First-principles data

We ran HSE06 on the Cu2CaO3 (100) surface (Pmmn) (4.1 Å film) and found that its calculated band gap is 1.11 eV.
When neutral Sn_Ta in SnTaSSe3 (P3m1) (24-atom cell) is calculated with HSE06+D3(BJ), the average DOS within approximately ±0.4 eV of the Fermi level is 0.154 states/eV per atom.
We ran r²SCAN+rVV10 on As substituting for Te (site 6 of 7) in Mo3VSeTe7 (P3m1) (1 in 21) and found that its substitution energy is 0.78 eV.
We ran PBE0@PBE on a slab cut parallel to the (001) plane of ZrO2 (zirconium dioxide) (about 8 Å thick) and found that its ionization potential is 8.75 eV.
When the NiAs-type nickel polonide (10-10) surface (3.6 Å film) is calculated with HSE06, the average DOS within approximately ±0.2 eV of the Fermi level is 0.435 states/eV per atom.
We ran SG4 on Sn substituting for Ga in Nb10Ga6C (P-31m) (1 in 12) and found that its average DOS within approximately ±0.4 eV of the Fermi level is 0.534 states/eV per atom.
When a Bi-for-Ir substitution in Ca₅Ir₃O₁₂ (P6̄2m) (1/6 substitution) is calculated with r²SCAN+SOC (remark: doubtful: it includes the strain energy of another functional's geometry), the substitution energy is 0.17 eV.
When the (110) surface of B2 RhGa (Pm-3m) (10.6 Å film) is calculated with WC, the average DOS within approximately ±0.2 eV of the Fermi level is 0.373 states/eV per atom.
When ordered Zn0.5Cd0.5SbTe2Cl (C2/m) is calculated with PET-MAD-S 1.6 (machine-learned potential), the ΔE_f is -0.49 eV/atom.
We ran r²SCAN+SOC on Sc_Ti in Al4ZnNi2Ti (I4/mmm) (1 in 4) (remark: doubtful: it includes the strain energy of another functional's geometry) and found that its substitution energy is 0.17 eV.
We ran HSE06+D3 on ordered Ga0.5Al0.5Te0.5S0.5 (P3m1) and found that its atomic volume is 26.5 Å3/atom.
We ran r²SCAN on MgGeSn2O6 (R3) and found that its lattice parameter a is 5.392 angstrom and its lattice constant c is 14.60 angstrom.
We ran SG4 on a slab cut parallel to the (101) plane of Th2Ge (about 12 Å thick, with Ga for the outermost Ge) and found that its average DOS within approximately ±0.2 eV of the Fermi level is 1.075 states/eV per atom.
We ran MS-B86bl on neutral Ge_i in ordered Sn0.5Ge0.5Se2 (Pc) (36-atom cell, from the pure elements) (remark: doubtful: it includes the strain energy of another functional's geometry) and found that its energy of formation is 1.25 eV.
We ran r²SCAN on AlZnLa (C2/m) and found that its ΔE_f is -0.48 eV/atom.
When a neutral Al vacancy (site 4 of 5) in Ca2AgAl7 (P4mm) (40-atom cell) is calculated with r²SCAN+SOC, the average DOS within approximately ±0.4 eV of the Fermi level is 0.277 states/eV per atom.
When CaSrSi (F-43m) is calculated with MACE-MPA-0 (machine-learned potential), the frequency of the lowest Γ-point optical mode (negative values denote imaginary frequencies) is 144.3 cm^-1.
We ran MACE-MPA-0 (machine-learned potential) on In2HfSiO7 (Cm) (remark: doubtful: the cell and its end members may not have kept one structure) and found that its E_mix (ref. In2Hf2O7 and In2Si2O7, both C2/m) is 4.293 meV atom⁻¹.
We ran TASK on Te_I in a sheet of PbInClI2 (25% Te) (remark: doubtful) and found that its ionization potential is 4.93 eV.
When Sc substituting for Ba in trigonal BaSi2 (P-3m1) (11.1% Sc) is calculated with PBEsol, the average DOS within approximately ±0.4 eV of the Fermi level is 0.336 states/eV per atom.
When Cd4HgS3Se2 (R3m) is calculated with PBEsol, the incompressibility is 57 GPa.
We ran PBEsol on VNi6Si (P4/mmm) and found that its ΔE_f is -0.38 eV/atom.
When NiMnP (P4/nmm) is calculated with LDA, the average DOS within approximately ±0.2 eV of the Fermi level is 0.899 states/eV per atom, the DOS spin polarization near E_F is -0.04 % and the maximum site-projected spin moment is 3.330 μ_B.
When the GaZn3Cu (010) surface (Cmcm) (5.7 Å film) is calculated with r²SCAN, the γ_surf is 0.99 J m⁻².